First-principles data

1. β-SiB3(010) deposited on tetragonal Ba2CaWO6(112): r²SCAN+rVV10 ideal work of separation (W_sep) 2.15 J m⁻², minimum interfacial distance 1.67 Å, dipole potential step across the interface 1.66 eV
2. orthorhombic K2PtS2(011) deposited on tetragonal BaTiO3(100): r²SCAN+rVV10 ideal work of separation (W_sep) 0.551 J m⁻², minimum interfacial distance 2.73 Å, dipole potential step across the interface -1.36 eV
3. body-centered tetragonal In(001) deposited on triclinic HfZrO4(001) [baddeleyite (001)]: r²SCAN+rVV10 (remark: this method failed a lab check: work of separation) ideal work of separation (W_sep) 0.588 J m⁻²
4. Au(111)/corundum-type Al2O3(0001) stack: r²SCAN+rVV10 (remark: this method failed a lab check: a work of adhesion's change between two substrates) separation work 0.960 J m⁻², metal–substrate work of adhesion Wa (not exceeding 2σ_metal) 0.956 J m⁻², contact angle 103 ° [experimental value: Au on Al2O3: work of adhesion = 0.53 J/m² (polycrystal, sintered at 1000 C in air)]
5. P21/m PbTi3O7(001) on Pnnm RuSb2(010): r²SCAN+rVV10 ideal work of separation (W_sep) 0.403 J m⁻², minimum interfacial distance 2.16 Å, dipole potential step across the interface 0.0281 eV
6. rhombohedral RbNdS2(10-11) deposited on tetragonal La2O2Te(102), lattice match 2: r²SCAN+rVV10 ideal work of separation (W_sep) 0.574 J m⁻², minimum interfacial distance 2.67 Å, dipole potential step across the interface -0.121 eV
7. cubic CsH(111) deposited on tetragonal Bi2O2Se(101): r²SCAN+rVV10 ideal work of separation (W_sep) 0.653 J m⁻², minimum interfacial distance 2.14 Å, dipole potential step across the interface -3.09 eV
8. Fm-3m GeTe(100) on I41/amd TbPO4(110): r²SCAN+rVV10 ideal work of separation (W_sep) 0.350 J m⁻², minimum interfacial distance 2.55 Å, dipole potential step across the interface -0.204 eV
9. Fm-3m ThN(111) on P63/mcm Zr5Al3C(10-11), fit 2: r²SCAN+rVV10 ideal work of separation (W_sep) 2.60 J m⁻², minimum interfacial distance 2.41 Å, contact potential difference Φ(ThN) − Φ(Zr5Al3C) 0.302 eV
10. fcc Ag(110) deposited on tetragonal RbN3(100), lattice match 3: r²SCAN+rVV10 (remark: this method failed a lab check: work of separation) ideal work of separation (W_sep) 0.426 J m⁻²
11. γ-Bi2MoO6(100) deposited on cubic AlAs(110): r²SCAN+rVV10 ideal work of separation (W_sep) 1.36 J m⁻², minimum interfacial distance 1.79 Å, dipole potential step across the interface -0.584 eV
12. TiN(001) on SrO(110) (rock salt structure): r²SCAN+rVV10 (remark: this method failed a lab check: a work of adhesion's change between two substrates) separation work 1.30 J m⁻², metal–substrate work of adhesion Wa (not exceeding 2σ_metal) 1.30 J m⁻², contact angle 106 °
13. trigonal La2O2S(01-11) deposited on cubic GaP(110): r²SCAN+rVV10 ideal work of separation (W_sep) 0.631 J m⁻², minimum interfacial distance 1.89 Å, dipole potential step across the interface -0.842 eV
14. fcc Pt(110) deposited on orthorhombic ScGe2(010), lattice match 2: r²SCAN+rVV10 ideal work of separation (W_sep) 4.86 J m⁻², minimum interfacial distance 2.44 Å, contact potential difference Φ(Pt) − Φ(ScGe2) 2.57 eV
15. P63mc ZnS(10-10) [4H polytype] on F-43m BN(110): r²SCAN+rVV10 ideal work of separation (W_sep) 0.461 J m⁻², minimum interfacial distance 2.06 Å, dipole potential step across the interface 0.135 eV
16. tetragonal MoSi2(001) deposited on cubic LaS(100): r²SCAN+rVV10 ideal work of separation (W_sep) 1.74 J m⁻², minimum interfacial distance 2.89 Å, contact potential difference Φ(MoSi2) − Φ(LaS) 2.62 eV
17. orthorhombic K2Se3(010) deposited on cubic LiBr(100): r²SCAN+rVV10 ideal work of separation (W_sep) 0.374 J m⁻², minimum interfacial distance 2.67 Å, dipole potential step across the interface -1.27 eV
18. cubic K2O(111) deposited on stannite Ag2ZnSnS4(001): r²SCAN+rVV10 ideal work of separation (W_sep) 0.843 J m⁻², minimum interfacial distance 2.01 Å, dipole potential step across the interface -2.21 eV
19. zinc-blende ZnTe(110) deposited on orthorhombic LaYO3(001): r²SCAN+rVV10 ideal work of separation (W_sep) 1.24 J m⁻², minimum interfacial distance 1.94 Å
20. hexagonal Re(0001) deposited on hexagonal Ru(0001): r²SCAN+rVV10 ideal work of separation (W_sep) 6.57 J m⁻², minimum interfacial distance 2.66 Å, contact potential difference Φ(Re) − Φ(Ru) 0.0738 eV
21. orthorhombic Cu3Ge(001) deposited on cubic TaN(100): r²SCAN+rVV10 ideal work of separation (W_sep) 1.83 J m⁻², minimum interfacial distance 2.59 Å, contact potential difference Φ(Cu3Ge) − Φ(TaN) 1.55 eV
22. Fm-3m Cu(111) on P-3m1 SrZn2As2(0001): r²SCAN+rVV10 (remark: this method failed a lab check: work of separation) ideal work of separation (W_sep) 1.62 J m⁻²
23. orthorhombic PdS2(001) deposited on cubic Ge(100): r²SCAN+rVV10 ideal work of separation (W_sep) 0.955 J m⁻², minimum interfacial distance 2.50 Å, dipole potential step across the interface 0.489 eV
24. cubic ScNiBi(110) deposited on cubic GeTe(100): r²SCAN+rVV10 ideal work of separation (W_sep) 1.30 J m⁻², minimum interfacial distance 2.26 Å, dipole potential step across the interface -0.556 eV
25. cubic InSb(111)A deposited on orthorhombic Ca2Ge(001): r²SCAN+rVV10 ideal work of separation (W_sep) 1.31 J m⁻², minimum interfacial distance 2.64 Å, dipole potential step across the interface 1.15 eV
26. rhombohedral CuGaO2(01-12) deposited on c-BN(110): r²SCAN+rVV10 ideal work of separation (W_sep) 0.736 J m⁻², minimum interfacial distance 1.47 Å, dipole potential step across the interface -0.413 eV
27. hexagonal NdGa2(0001) deposited on monoclinic HfZrO4(001) [ferroelectric hafnia (100)]: r²SCAN+rVV10 (remark: this method failed a lab check: work of separation) ideal work of separation (W_sep) 1.96 J m⁻²
28. Sb(0001)/TiO2-terminated BaTiO3(001) stack: r²SCAN+rVV10 (remark: this method failed a lab check: a work of adhesion's change between two substrates) separation work 0.530 J m⁻², metal–substrate work of adhesion Wa (not exceeding 2σ_metal) 0.530 J m⁻²
29. WC-type MoP(0001) deposited on hexagonal CaIn2P2(0001): r²SCAN+rVV10 (remark: this method failed a lab check: work of separation) ideal work of separation (W_sep) 2.62 J m⁻²
30. P212121 Ag2SiO3(001) on Fm-3m RbCl(100): r²SCAN+rVV10 ideal work of separation (W_sep) 0.589 J m⁻², minimum interfacial distance 2.52 Å, dipole potential step across the interface 0.919 eV
31. rhombohedral RbNdO2(10-14) deposited on monoclinic Bi2Se3O10(100): r²SCAN+rVV10 ideal work of separation (W_sep) 1.05 J m⁻², minimum interfacial distance 1.77 Å, dipole potential step across the interface -3.44 eV
32. Ia-3 Mg3P2(110) on I4/m Ba2CaWO6(112): r²SCAN+rVV10 ideal work of separation (W_sep) 1.56 J m⁻², minimum interfacial distance 1.93 Å, dipole potential step across the interface 1.05 eV